DFT results

Task: estimate the r2SCAN meta-GGA result for Si on In's site next to interstitial H in CuAu-I ordered InGaAs2 (P-4m2) (In and Ga in alternate (001) planes (the real alloy is mostly random), charge 0).
Answer: average Bader charge of 4 Ga atoms 4.4 Å from the defect center 0.68 e and average Bader charge of 2 In atoms 4.4 Å from the defect center 0.71 e

Task: estimate the r2SCAN meta-GGA result for N-vacancy-assisted migration of N-site Ga in TiAlN₂ (I4₁/amd) (an ordered alloy).
Answer: QTAIM charge of Ga in the ground-state configuration -2.07 e, magnetic moment of Ga in the lowest-energy state 0 Bohr magnetons, defect-induced volume change upon relaxation, lowest-energy state 15.1 Å³, shortest Ga-Al distance in the lowest-energy state 2.19 angstrom and shortest Ga-Ti distance in the lowest-energy state 2.29 angstrom